compound & case & theory & remark & result \\
\hline
bare W(110) & tris(dimethylamino)silane adsorbed on a full inhibitor layer of butanethiol (bound by BuSH → C4H9S* + ½ H2; 6.1 per nm²), less one molecule per cell,, 1.48 nm² cell, gas at 10 Pa & transition-state theory on rev-vdW-DF2//r2SCAN+rVV10 & not checked against measurements; the reference layer relaxed to a lower form; with estimated vibrations & log10 θ$_{mol}$,eq (fractional, non-reactive) at 250 °C -10.4 \\
bare TiN(100) & MoCl5 adsorbed on a full inhibitor layer of acetone (bound by acetone → C3H5O* + ½ H2; 3.4 per nm²), 1.78 nm² cell, gas at 10 Pa & transition-state theory on r2SCAN+rVV10 & not checked against measurements; with estimated vibrations & log10 θ$_{mol}$,eq (fractional, non-reactive) at 400 °C 0.0 \\
amorphous HfO$_{2}$ surface with an OH density of 6.7 nm⁻² & tetrakis(dimethylamido)hafnium adsorbed on a full inhibitor layer of 1,2,4-triazole (bound by triazole + OH* → C2H2N3* + H2O; 4.2 per nm²), less one molecule per cell,, 10 Pa gas pressure, 1.19 nm² cell & transition-state theory on rev-vdW-DF2//r2SCAN+rVV10 & not checked against measurements; one patch of a glass that a learned potential made; with estimated vibrations & log10 θ$_{mol}$,eq (fractional, non-reactive) at 250 °C -11.4 \\
clean Ru(0001) & tris(tert-butoxy)(hydroxy)silane adsorbed on a full inhibitor layer of (dimethylamino)trimethylsilane (bound by SiMe3(NMe2) → SiC5H14N* + ½ H2; 1.9 per nm²), less one molecule per cell,, 10 Pa gas pressure, 1.57 nm² cell & transition-state theory on rev-vdW-DF2//r2SCAN+rVV10 & not checked against measurements; with estimated vibrations & log10 θ$_{mol}$,eq (fractional, non-reactive) at 250 °C -8.0 \\
amorphous SiO$_{2}$ surface with an OH density of 4.1 nm⁻² & H2 adsorbed on a full inhibitor layer of octylphosphonic acid (bound by OctPO3H2 + OH* → PC8H18O3* + H2O; 4.1 per nm²), 10 Pa gas pressure, 1.45 nm² cell & transition-state theory on optB88-vdW//r2SCAN+rVV10 & r2SCAN+rVV10 missed its lab check on layers' densities and losses; one patch of a glass that a learned potential made; the reference surface relaxed to a lower form; the slab has a lower form & log10 θ$_{mol}$,eq (fractional, non-reactive) at 250 °C -8.2 \\
clean Cu(110) & HfCl4 adsorbed on a full inhibitor layer of (dimethylamino)trimethylsilane (bound by SiMe3(NMe2) → SiC5H14N* + ½ H2; 1.9 per nm²), 10 Pa gas pressure, 1.08 nm² cell & transition-state theory on rev-vdW-DF2//r2SCAN+rVV10 & not checked against measurements; with estimated vibrations & log10 θ$_{mol}$,eq (fractional, non-reactive) at 250 °C -6.3 \\
bare Mo(110) & H2 adsorbed on a full inhibitor layer of pivalic acid (bound by tBuCOOH → C5H9O* + O* + ½ H2; 2.6 per nm²), 1.54 nm² cell, gas at 10 Pa & transition-state theory on rev-vdW-DF2//r2SCAN+rVV10 & r2SCAN+rVV10 missed its lab check on layers' densities and losses & log10 θ$_{mol}$,eq (fractional, non-reactive) at 250 °C -8.0 \\